First-principles data

With optB88-vdW//r2SCAN+rVV10, we obtain for the reaction [C5H7O2]* + Hf(OiPr)4 → OiPr* + [C5H7O2]Hf(OiPr)3 (Hf(OiPr)4 = tetraisopropoxohafnium) at a full inhibitor layer of acetylacetone (enol) (bound by Hacac + NH2* → C5H7O2* + NH3; 3.4 per nm²) on amorphous Si₃N₄ with 4.3 NH₂ and 4.3 NH per 100 Å² of surface (1.16 nm² cell) (remark: not checked against measurements; from a constrained structure, not a true saddle; its edge-sharing tetrahedra may be unusually reactive; one patch of a glass that a learned potential made; the slab has a lower form) an E_TS − E(separated reactants) of 4.04 eV. Calculations on the reaction La(hfac)2* + F* → La vacancy + LaF(hfac)2(g) at a top La atom (originally bonded to 9 F) on LaF₃(0001) (1.33 nm² cell) with HSE06-D3(BJ)//r2SCAN+rVV10 (remark: not checked against measurements; a state may be metastable) yield a desorption energy of the volatile etch product of 5.25 eV. With rev-vdW-DF2//r2SCAN+rVV10, we obtain for TiCl₄/GaAs(110)-(OH,H) with one OH on every top Ga and one H on every top As (coverage 0.74 per nm², intact) (remark: not checked against measurements; the surface is metastable, as it has a lower form; at best metastable, as a reacted form is lower in r2SCAN+rVV10) an adsorption energy, defined as E(adsorbate/surface) − E(surface) − E(free adsorbate) of -1.00 eV. With PBEsol + Boltzmann transport with a constant mean free path, we obtain for beta-MgPd₃ (space group No. 221) (r2SCAN structure) (remark: the same calculation in r2SCAN missed its lab check) an ordinary Hall coefficient R_0 in the weak-field limit at 295 K (negative for electron-like carriers) of -0.167 ×10⁻¹⁰ m³/C. Calculations on an O atom (bonded to 3 Ga; 3.95 Å from the defect) at interstitial H (charge -1; as a hydroxyl; nearest metals Ga at 2.4 Å, Ga at 2.7 Å, Ga at 2.8 Å, Ga at 2.9 Å and Ga at 3.1 Å) in Ga₂O₃ with an amorphous structure with r²SCAN (remark: such values missed their lab check; a learned potential made the glass; metals trap two of the electrons, and in HSE06 such forms are almost never as stable as charge +1) yield a ¹⁷O QCC (C_Q) of 5.14 MHz and an electric-field-gradient (EFG) asymmetry η of 0.52. With DFT-LDA, we obtain for Be-Ge co-doped wurtzite AlN with 8.33% Be and 8.33% Ge on the cation sites (stress-free, one quasi-random Al40Be4Ge4N48 cell, single domain) (remark: not checked against measurements) a C11 of 392 GPa, a C12 of 139 GPa, a C13 of 110 GPa, a C33 of 365 GPa and a C44 of 114 GPa. Calculations on Al(acac) adsorbed on Al-terminated RuAl(100) (acac: acetylacetonate) with rev-vdW-DF2 (remark: this method missed its lab check) yield a ΔE_f [Al(s), CH₄(g), H₂O(g), H₂(g) reference] of 2.60 eV. Calculations on an ordered monolayer of the amine C12H27N (R-NH2 → RNH2*, R = dodecyl) on clean Cu₂O(111) with optB88-vdW on rev-vdW-DF2 geometries (remark: this kind of calculation missed its lab check; a non-stoichiometric surface may be more stable; at one density or more, not every molecule is bonded to the surface; at one density or more, includes a rearrangement of the surface) yield a grafting density that minimizes the energy per molecule (candidates 3.23 and 4.84) of 3.23 molecules/nm². With HSE, we obtain for a nearest-neighbor Ge_Al–Hᵢ pair in alpha-Al₂O₃ (charge -1, spin 1/2, about C3 symmetry, nucleus: O with 4 Al at 1.88 to 1.99 Å and 1 H at 2.05 Å, 3.1 Å from the atom with the most spin, mean of 3 alike) a ¹⁷O principal hyperfine coupling constant (smallest in magnitude) of -5.00 MHz, an oxygen-17 hyperfine interaction tensor eigenvalue with the middle absolute value of -5.10 MHz, a ¹⁷O principal hyperfine coupling constant (largest in magnitude) of -9.75 MHz and a core-polarization contribution to the ¹⁷O isotropic hyperfine coupling constant of 1.10 MHz. Calculations on butylphosphonic acid adsorbed on AlN(0001), with NH2 on three in four of the top Al atoms and NH3 on the rest (1.00 nm² cell, gas at 10 Pa) with transition-state theory on ωB97M-V//r2SCAN+rVV10 (remark: not checked against measurements; the polar slab has an unscreened field) yield a log10(θ) at adsorption-desorption equilibrium for the intact molecule, 250 °C, reactions ignored of -6.6. With transition-state theory on rev-vdW-DF2//r2SCAN+rVV10 (no better than guessing on published processes), we obtain for the initial uptake of MoOCl4 after the inhibitor acetylacetone (enol) (100 Pa; a full layer wherever it stays) on pristine Mo(110) compared to a-SiO₂ with a surface OH density of 4.1 per nm² (precursor at 10 Pa) (remark: this method missed its lab check on sticking probabilities; first steps on ideal surfaces, not a film's selectivity; one patch of a glass that a learned potential made; the limits are for a further step that takes 1 s or no time; the slab has a lower form; this approach missed its lab check on selectivity; uptake on Mo(110) may be too high) a lower bound on the orders of magnitude by which uptake is faster on Mo(110) than on SiO₂ at 250 °C of -3.6, a lower bound on the orders of magnitude by which uptake is faster on Mo(110) than on SiO₂ at 400 °C of -5.7, a lower bound on the orders of magnitude by which uptake is faster on Mo(110) than on SiO₂ at 550 °C of -7.0, a maximum log10 ratio of uptake rates, Mo(110) over SiO₂, at 250 °C (upper bound) of 2.3, a maximum log10 ratio of uptake rates, Mo(110) over SiO₂, at 400 °C (upper bound) of 1.6 and a maximum log10 ratio of uptake rates, Mo(110) over SiO₂, at 550 °C (upper bound) of 1.4. With GGA-PBEsol, we obtain for LiTaO3 (space group R3c) (LiNbO3-type structure, in tension along [10-11], other stresses relaxed) (remark: the same calculation in r2SCAN missed its lab check; the functionals may not fail in the same way; in r2SCAN an instability sets in before the peak) an ideal strength in tension (first peak of the true stress vs. strain curve) of 12.5 GPa. Calculations on the gas-phase reaction Al(acac)I2 → Al(CH3)I2 + CH3C(O)CHCO (acac: acetylacetonate) with r2SCAN-D4//PBE0-D3(BJ) (remark: the same calculation in ωB97M-V missed its lab check on main-group barriers; the saddle lies below the separated products; a bond opens before this saddle, over an unknown barrier) yield an activation enthalpy ΔH‡ at 298 K, one step of 267.3 kJ/mol. With LAK on r2SCAN geometries, we obtain for an O atom (bonded to 3 In and 1 Zn; to 2 In and 1 Zn without the defect; 3.57 Å from the defect) at an O vacancy (charge +2; the missing O was bonded to 4 In; nearest metals In at 2.2 Å, In at 2.5 Å, In at 2.6 Å, In at 2.6 Å and Zn at 2.9 Å) in amorphous In-Zn mixed oxide with a molar In-to-Zn ratio of 1:3 (remark: such values missed their lab check; a learned potential made the glass) a ¹⁷O QCC (C_Q) of -2.19 MHz. With PBEsol (partly with r2SCAN force constants) + T-matrix and Boltzmann transport, we obtain for Ta_Hf in baddeleyite-type HfO₂ (charge +1, no free-carrier scattering, 1e20 defects/cm³, averaged over directions) (remark: the same calculation in r2SCAN missed its lab check on dopants that give free carriers; the defect's scattering is probably a little low; the change in the bonds probably reaches beyond the atoms calculated; the host's anharmonic force constants fit less well than usual) a suppression of the phonon thermal conductivity at 300 K of 2.0 % and a thermal resistivity increment ΔW (300 K) of 1.5 m K/kW. With r2SCAN+rVV10, we obtain for monolayer H-terminated Si(110) (one H per top Si atom) after adsorbing 4.8 HF molecules per nm² (1.25 nm² cell) (remark: a rebuilt layer, which a real surface needn't reach; from a provisional projection) a mean F-Si ICOHP for added fluorine bonded to 1 Si of -8.72 eV and a mean ICOBI per F–Si bond, added F with 1 Si neighbours of 0.68.